Within r²SCAN+rVV10, monoclinic Ag2S2Se2SnSr (space group C2, monoclinic) is found to have an rms vibrational amplitude of Ag in the a direction at 298 K of 0.166 Å, a r.m.s. amplitude of vibration of silver parallel to the b axis at 298 K of 0.161 Å, an rms thermal displacement of Ag atoms parallel to c at 298 K of 0.134 Å, an rms vibrational amplitude of Sr in the a direction at 298 K of 0.144 Å, a r.m.s. amplitude of vibration of strontium parallel to the b axis at 298 K of 0.143 Å and an rms thermal displacement of Sr atoms parallel to c at 298 K of 0.154 Å.
orthorhombic Ag2BaSe4Si (space group I222, orthorhombic) was studied in r²SCAN+rVV10, where its rms vibrational amplitude of Si in the a direction at 298 K equals 0.096 Å, its r.m.s. amplitude of vibration of silicon parallel to the b axis at 298 K equals 0.102 Å, its rms thermal displacement of Si atoms parallel to c at 298 K equals 0.106 Å, its rms vibrational amplitude of Se in the a direction at 298 K equals 0.108 Å, its r.m.s. amplitude of vibration of selenium parallel to the b axis at 298 K equals 0.113 Å and its rms thermal displacement of Se atoms parallel to c at 298 K equals 0.124 Å.
monoclinic Ni3O8Te (space group P2, monoclinic) was studied in r²SCAN+U, where its rms vibrational amplitude of Ni in the a direction at 298 K equals 0.061 Å, its r.m.s. amplitude of vibration of nickel parallel to the b axis at 298 K equals 0.058 Å, its rms thermal displacement of Ni atoms parallel to c at 298 K equals 0.055 Å, its rms vibrational amplitude of Te in the a direction at 298 K equals 0.053 Å, its r.m.s. amplitude of vibration of tellurium parallel to the b axis at 298 K equals 0.051 Å and its rms thermal displacement of Te atoms parallel to c at 298 K equals 0.049 Å.
NiP2S6 (space group C2) was studied in r²SCAN+rVV10, where its rms vibrational amplitude of S in the a direction at 298 K equals 0.100 Å, its r.m.s. amplitude of vibration of sulfur parallel to the b axis at 298 K equals 0.102 Å and its rms thermal displacement of S atoms parallel to c at 298 K equals 0.126 Å.
Within r²SCAN, tetragonal C4CoHgN4S4 (space group I-4, tetragonal) is found to have an rms thermal displacement of Hg atoms parallel to c at 298 K of 0.244 Å, a u_rms of Hg perpendicular to c at 298 K of 0.170 Å, an rms thermal displacement of Co atoms parallel to c at 298 K of 0.209 Å, a u_rms of Co perpendicular to c at 298 K of 0.166 Å, an rms thermal displacement of C atoms parallel to c at 298 K of 0.203 Å and a u_rms of C perpendicular to c at 298 K of 0.172 Å.
orthorhombic O10P2SrV2 (space group Fdd2, orthorhombic) was studied in r²SCAN+U, where its rms vibrational amplitude of P in the a direction at 298 K equals 0.064 Å, its r.m.s. amplitude of vibration of phosphorus parallel to the b axis at 298 K equals 0.058 Å, its rms thermal displacement of P atoms parallel to c at 298 K equals 0.061 Å, its rms vibrational amplitude of O in the a direction at 298 K equals 0.083 Å, its r.m.s. amplitude of vibration of oxygen parallel to the b axis at 298 K equals 0.081 Å and its rms thermal displacement of O atoms parallel to c at 298 K equals 0.084 Å.
Within r²SCAN+rVV10, Al2Se3 (space group Imm2) is found to have an rms vibrational amplitude of Al in the a direction at 298 K of 0.103 Å, a r.m.s. amplitude of vibration of aluminum parallel to the b axis at 298 K of 0.103 Å, an rms thermal displacement of Al atoms parallel to c at 298 K of 0.108 Å, an rms vibrational amplitude of Se in the a direction at 298 K of 0.113 Å, a r.m.s. amplitude of vibration of selenium parallel to the b axis at 298 K of 0.104 Å and an rms thermal displacement of Se atoms parallel to c at 298 K of 0.104 Å.
Within r²SCAN, Ag2SiF6 (space group C2/m) is found to have an rms vibrational amplitude of Ag in the a direction at 298 K of 0.172 Å, a r.m.s. amplitude of vibration of silver parallel to the b axis at 298 K of 0.175 Å, an rms thermal displacement of Ag atoms parallel to c at 298 K of 0.143 Å, an rms vibrational amplitude of Si in the a direction at 298 K of 0.140 Å, a r.m.s. amplitude of vibration of silicon parallel to the b axis at 298 K of 0.136 Å and an rms thermal displacement of Si atoms parallel to c at 298 K of 0.130 Å.